Computed values

crystal & symmetry & system & method & remark & result \\
\hline
Br$_{5}$Ca$_{4}$P & C2/m, No. 12 & - & r2SCAN & - & electron effective mass m* 0.55 m₀ \\
HfSSe$_{3}$Sn & - & neutral vacant Se site (site 3 of 3) in a sheet, 24-atom host supercell, chemical potentials taken from the elemental phases & HSE06 & - & formation enthalpy 1.1 eV \\
AsPd$_{4}$Sn$_{3}$Sr$_{2}$ & P-4m2, No. 115 & - & vdW-DF-cx & - & density of states within about 0.4 eV of the Fermi energy 0.480 states/eV per atom \\
Fe4AlSi3 & P4/mmm & neutral Fe vacancy, 32-atom cell, from the pure elements & PBEsol & - & formation enthalpy 1.7 eV \\
NbW2Mo3 & Cmmm & (010) surface, 9.5 Å film & HISS & doubtful: it includes the strain energy of another functional's geometry & γ$_{surf}$ 4.8 J/m^2 \\
Co$_{3}$Cu & P-6m2, No. 187 & Pd at the Cu position, dopant: Pd, 25% & r2SCAN & - & density of states within about 0.4 eV of the Fermi energy 0.729 states/eV per atom; spin polarization P close to the Fermi level -62.19 %; net μ$_{spin}$ per cell 21.64 μB; largest single-site spin moment (m$_{max}$) 1.980 μB \\
AlV$_{7}$ & R-3m, No. 166 & Zn at the Al position, 1 of 4 replaced & LDA & - & density of states within about 0.4 eV of the Fermi energy 1.314 states/eV per atom \\
SrAgP & P63/mmc & (11-20) surface, 8.7 Å film & EV93 & - & ionisation energy 3.1 eV \\
As$_{2}$FeZr$_{6}$ & P-62m, No. 189 & Pb at the As position, 1 of 6 replaced & LDA & - & density of states within about 0.4 eV of the Fermi energy 0.961 states/eV per atom \\
C$_{3}$Se$_{2}$Y$_{6}$ & C2/m, No. 12 & neutral vacant Se site, 33-atom host supercell, chemical potentials taken from the elemental phases & r2SCAN & - & formation enthalpy 4.6 eV \\
YAu4Zn3 & R-3m & (10-10) surface, 6.4 Å film & N12 & - & density of states within about 0.2 eV of the Fermi energy 0.414 states/eV per atom \\
BrCl$_{2}$RbSr & P4/mbm, No. 127 & - & rev-vdW-DF2 & doubtful: it includes the strain energy of another functional's geometry & heat of formation -2.4 eV/atom \\
BrINbSe$_{2}$ & P-1, No. 2 & S at the I position, 1 of 6 replaced & PBEsol & doubtful: it includes the strain energy of another functional's geometry & energy of substitution 0.9 eV \\
Al$_{3}$As$_{5}$In$_{4}$P$_{2}$ & Cm, No. 8 & - & r2SCAN & - & lattice parameter along the a axis 7.176 Å; lattice parameter b 4.143 Å; unit-cell parameter c 23.89 Å \\
Au$_{2}$BiSr$_{2}$ & P4/mbm, No. 127 & In at the Au position, 1 of 12 replaced & r2SCAN & - & lattice parameter along the a axis 8.227 Å; unit-cell parameter c 4.301 Å; mean shortest interatomic distance from the doping site 2.720 Å; per-atom volume change ΔV/V$_{0}$ 1.521 % \\
δ-Al$_{3}$Ni$_{2}$ & - & Pd at the Al position (6-fold site), 1 of 18 replaced & mBEEF & doubtful: it includes the strain energy of another functional's geometry & energy of substitution 1.5 eV \\